Simulation summary

NH2-terminated GaN(0001) with NH3 replacing NH2 on one in four of the top Ga atoms, C atom (in CHO2, which has no bond to the surface; bonded to H and 2 O) of reacted HCOOH (split into CHO2 (with no bond to the surface) and H (on N)), areal coverage of 0.95 per square nanometer by r2SCAN ΔSCF on r2SCAN+rVV10 geometries (remark: not checked against measurements; the slab has an unscreened polarization field; other products may be lower) -> initial-state part of the C 1s shift (relative to C bonded to H and 2 O in gaseous HCOOH) -2.27 eV
amorphous Ga2O3 (a-Ga2O3), Ga atom (bonded to 4 O at 1.82 to 1.86 Å) (the lower in coupling of 2 such), defect-free, melt-quenched sample 8 by HSE06 on r2SCAN geometries (remark: such values missed their lab check; a learned potential made the glass) -> quadrupole coupling C_Q of ⁷¹Ga -14.4 MHz
cubic metallic silver [Fm-3m], Ti_Ag at the (111) CTB by PBEsol on r2SCAN geometries (remark: not checked against measurements; this method finds another magnetic state) -> segregation energy (on the site nearest the fault plane, negative if bound) 0.042 eV, segregation energy (on the lowest site near the fault, negative if bound) 0.007 eV
interstitial O in the near-interface region of the Al2O3/GaN(0001) system, 0.1 Å into the amorphous Al2O3 from interface 2, the N face, (000-1), of GaN against Al2O3, bonded to 3 Al at charge 0, bonded to 3 Al at charge -2, Fermi level at the VBM of GaN, against O2 molecules by HISS (remark: one site in one model; includes a wider rearrangement of the stack; the defect moves or rebonds away from this site; not converged with the cell's size; its depth differs with its charge; not checked against measurements) -> formation energy (charge -1) 2.92 eV, formation energy (charge -2) 4.30 eV
solid Fe(C5H4Br)(C5H5) (C5H4Br has SMILES Brc1ccc[cH-]1), molecular solid, P21/c, 8 f.u. per primitive cell by r2SCAN+rVV10//rev-vdW-DF2 (remark: the same calculation in rev-vdW-DF2 missed its lab check on differences between like compounds) -> static sublimation energy (no vibrations) 91.7 kJ/mol, sublimation enthalpy at 298 K (estimated as the static energy minus 2RT) 86.8 kJ/mol
β-Si3N4(0001) (NH2: 6.0/nm², NH: 6.0/nm²), reaction N-SiI3* + NH3 → N-SiI2(NH2)* + HI (co-reactant's ligand exchange; following N-H* + SiI4 → N-SiI3* + HI; the grafted Si is bonded to one NH of the surface), A_cell = 1.50 nm² by rev-vdW-DF2//r2SCAN+rVV10 (remark: r2SCAN+rVV10 missed its lab check on barriers) -> activation barrier (from the adsorbed state) 0.55 eV, transition-state energy (relative to the separated reactants) 0.11 eV, reverse barrier (from an intermediate) 0.77 eV, overall barrier (largest rise from any state to a later one, desorption included) 0.85 eV
surface reaction CH3CH2CHC_ads → CH3CHCHC_ads + H_ads on CoSi2(110), Co/Si termination by harmonic transition-state theory on rev-vdW-DF2 (remark: this method missed its lab check on barriers) -> log10 of the forward rate constant in s⁻¹ (200 °C) 3.9, log10 of the forward rate constant in s⁻¹ (300 °C) 5.3, log10 of the forward rate constant in s⁻¹ (400 °C) 6.3, log10 of the backward rate constant in s⁻¹ (300 °C, per site at unit coverages) 6.9
rutile titanium(IV) oxide [P4_2/mnm], Mg_Ti, total spin moment of 0 μB in the 0 charge state and 1 μB in the -1 charge state, with a metastable structure in the -1 charge state by DD-r2SCAN (remark: the same atoms are lower as another defect; one charge is never the lowest (negative U); depends on the cell's size) -> mass-weighted displacement ΔQ between the charge states (0/-1) 1.69 amu^½ Å, largest displacement of an atom between the charge states (0/-1) 0.12 Å
the reaction Ru(PhEt)(chd)(g) + 5/2 CH3OH(g) → Ru(s) + 7 C2H4(g) + 5/2 CO(g), PhEt: ethylbenzene, chd: 1,3-cyclohexadiene by rev-vdW-DF2 (remark: this method missed its lab check, putting depositions too far uphill) -> electronic reaction energy 5.58 eV, reaction free energy with each gas at 1 bar (200 °C) 0.14 eV, reaction free energy with each gas at 1 bar (300 °C) -0.86 eV, reaction free energy with each gas at 1 bar (400 °C) -1.85 eV
B4 zinc monoxide, (Ag_Zn + V_Zn) complex, charge state +1, total spin 1, approximate point group C1 by hybrid DFT (HSE06) (remark: the ground state is unsure) -> net spin on all the Ag atoms 0.01 electrons, net spin on all the O atoms 1.96 electrons, net spin on all the Zn atoms 0.03 electrons
second transition structure in the aqueous cleavage of the silicon-silicon bond of SiH(SiH3)2-SiH3 (a cluster model of silicon) by HF, 1 further explicit water, etchant at 1 mol/L, associative path; at this point: Si-Si breaks and H transfer by B3LYP-D4/C-PCM -> Si-Si distance (bond to the leaving group) 2.886 Å, magnitude of the imaginary frequency 216 cm-1
SiO2 (amorphous, free surface OH: 1.4 nm⁻²), etch step (*O)Si(OH)3 + H2O(g) + H2O(g) → *OH + H2O(g) + Si(OH)4(g) (H2O breaking the last Si-O back bond, with a second H2O as the proton's relay; once the site has reacted with 2 H2O), initial coordination shell of the reacting Si: 4 O at 1.62, 1.62, 1.63 and 1.64 Å, scissile bond 1.64 Å, supercell area 1.45 nm² by HSE06-D3(BJ)//r2SCAN+rVV10 with a ωB97M-V cluster correction (remark: r2SCAN+rVV10 missed its lab check on barriers; a higher saddle may lie on the way; one patch of a glass that a learned potential made; one site of one small amorphous model; the surface is metastable, as it has a lower form) -> activation barrier (from the adsorbed state) 1.24 eV, transition-state energy (relative to the separated reactants) 0.08 eV, reverse barrier (from the adsorbed products) 0.82 eV, overall barrier (largest rise from any state to a later one, desorption included) 2.09 eV
WCl6 on the Si-terminated tetragonal WSi2(112) surface at an initial I coverage of 4.8 atoms/nm², slab cell with a surface area of 1.24 nm² by optB88-vdW//rev-vdW-DF2 (remark: the same calculation in rev-vdW-DF2 missed its lab check on clean surfaces; the layer rearranges into a higher form than its reference, and a lower one may exist; an adsorbed state may be short-lived; it binds differently on the clean surface) -> change in adsorption energy from the clean surface (positive if weaker) 1.79 eV
zinc-blende boron monoarsenide, Co_i, q = +1, 2 unpaired spins by HSE06 (partly with r2SCAN force constants) + T-matrix (remark: not checked against measurements; leaves out scattering by the defect's spin or reorientation; from a small supercell, whose images affect the defect strongly) -> lowest resonant phonon-scattering frequency (sharp or broad, from the scattering phase shifts) 4.7 THz
polar orthorhombic hafnium(IV) oxide [Pca2_1], (C_O + H_i) complex, charge +3, at a 3-fold site of O, C1 symmetry, local vibrational mode: the highest of 5, mainly a stretch of C-H by DFT (r2SCAN) -> isotope shift of the harmonic wavenumber (D in place of the defect's H) -810.8 cm-1, harmonic H/D wavenumber ratio (D in place of the defect's H) 1.367, isotope shift of the harmonic wavenumber (¹³C in place of ¹²C at the defect's C) -7.6 cm-1
an O vacancy near the interface of Hf0.5Zr0.5O2/SiO2 on Si(001), 0.1 Å into the amorphous SiO2 from interface 2, the first interface of SiO2 with Hf0.5Zr0.5O2, at a site bonded to 1 Hf + 1 Si + 1 Zr by hybrid DFT (HSE06) (remark: one site in one model) -> net spin moment (charge state +2) 0.00 μB, shortest distance across the vacancy, Si-Hf (charge state +2) 3.51 Å